Computed values

a-Si$_{0.59}$Sr$_{0.23}$Al$_{0.18}$O$_{1.68}$ by r²SCAN+rVV10 (remark: a learned potential made the glass) → material density 2.960 g/cm^3, Young's modulus of elasticity 66.2 GPa, cation coordination number (mean) 4.76, average bond length d$_{avg}$ 2.000 Å, formation energy relative to the pure elements -3.13 eV per atom